Computed values

We ran LDA on a two-dimensional crystal of BiSbTe3 [R3m] (2-layer) and found that its cleavage energy is 0.37 J/m².
When a sheet of skippenite (Bi2Se2Te) [R-3m] (3 layers) is calculated with LDA, the cleavage energy is 0.31 J/m².
When a two-dimensional crystal of scandium sesquitelluride [R-3m] (2-layer) is calculated with LDA, the cleavage energy is 0.25 J/m².
When a two-dimensional crystal of tantalum(IV) telluride [P63/mmc] (2-layer) is calculated with PBE+D3(BJ), the cleavage energy is 0.69 J/m².